DFT results

According to r2SCAN+rVV10 shifted to the HSE06 gap, K2NiVSe4 in Fddd has a calculated absorption onset relative to the band gap of 0.26 eV, an E_onset (direct absorption, α = 10/μm) of 1.86 eV, an α_dir(589 nm) of 20 per μm and a theoretical maximum power conversion efficiency of a 0.5 μm thick solar cell from direct absorption of 21.8 %.

At the r2SCAN+rVV10 shifted to the HSE06 gap level, C36H16F10O2 in P-1 shows a calculated absorption onset relative to the band gap of 0.01 eV, an E_onset (direct absorption, α = 10/μm) of 2.43 eV, an α_dir(589 nm) of 0.00 per μm and a theoretical maximum power conversion efficiency of a 0.5 μm thick solar cell from direct absorption of 13.8 %.

At the r2SCAN shifted to the HSE06 gap level, Ca9B2C4Cl8 in Cmcm shows a calculated absorption onset relative to the band gap of 0.25 eV, an E_onset (direct absorption, α = 10/μm) of 2.86 eV, an α_dir(589 nm) of 0.00 per μm and a theoretical maximum power conversion efficiency of a 0.5 μm thick solar cell from direct absorption of 12.6 %.

At the r2SCAN+rVV10 shifted to the HSE06 gap level, YbAtF in P4/nmm shows a calculated absorption onset relative to the band gap of 0.63 eV, an E_onset (direct absorption, α = 10/μm) of 3.79 eV, an α_dir(589 nm) of 0.00 per μm and a theoretical maximum power conversion efficiency of a 0.5 μm thick solar cell from direct absorption of 4.7 %.